Simulation summary

At the WC level, Pd4CuSi3 (#123) shows a density of electronic states g(E) within roughly 0.2 eV on either side of the Fermi level of 0.371 states/eV per atom.
At the MACE-MPA-0 (machine-learned potential) level, ZrGaAl2 (#139) (at 10 GPa) (remark: without LO-TO splitting) shows a top zone-centre optical mode of 336 cm^-1.
At the r2SCAN meta-GGA level, LaZnGa (#46) shows a density of electronic states g(E) within roughly 0.2 eV on either side of the Fermi level of 0.384 states/eV per atom, an unscreened plasma energy averaged over polarisation directions of 2.162 eV and a product of resistivity and electron mean free path, averaged over directions of 41.74 10⁻¹⁶ Ω m².
At the GAM level, AlGaP2O8 (#5) shows a static k value of 4.
At the MACE-MPA-0 (machine-learned potential) level, Ga3BP4 (#115) (remark: without LO-TO splitting) shows a top zone-centre optical mode of 506 cm^-1.
According to DFT (PBEsol), InGe2NbO8 (#119) has a softest optical mode frequency at q = 0 (negative if unstable) of 96.35 cm^-1, a mean high-frequency relative permittivity of 4.995, a lattice thermal conductivity at room temperature, averaged over x, y and z of 7.856 W/m-K, a phonon thermal conductivity κ_ph in the plane normal to c at room temperature of 8.242 W/m-K, a lattice thermal conductivity in the c direction at room temperature of 7.086 W/m-K and an average lattice thermal conductivity of the isotopically pure crystal at room temperature of 7.900 W/m-K.
According to DFT-LDA, SnH (R-3m) has a V/N of 18 A^3/atom.
According to r2SCAN+rVV10, B11 TiAu (#129) has a calculated electronic band gap of 0.0 eV.